Formula	Theory	Remark	Result
Sc2C (0001) contact on Y2Si2O7 (110)	r2SCAN+rVV10 with HSE06 band edges	this method failed a lab check: a barrier's change between two metals on one substrate	n-type barrier height 0.843 eV; p-type barrier height 5.77 eV
P63/mmc Re(10-11) on P4/mmm Ca3BN3(110)	r2SCAN+rVV10	this method failed a lab check: work of separation	work of separation per unit area 2.39 J m⁻²